DFT results

| crystal | space group | system | functional | remark | highest zone-center phonon frequency [cm⁻¹] |
|---|---|---|---|---|---|
| ScInO2 | P6_3/mmc, No. 194 | - | HSE03 | without LO-TO splitting | 595 |
| ZrZnAg2 | I-4m2, No. 119 | - | PET-OMAD-S (machine-learned potential) | without LO-TO splitting | 197 |
| Ti2SSeTe2 | P3m1, No. 156 | on the lattice of Hf2SSeTe2 | r2SCAN+D3(BJ) | without LO-TO splitting | 308 |
| stibnite antimony trisulfide | - | +2% uniaxial strain along [001], other dimensions held | rVV10 | without LO-TO splitting | 314 |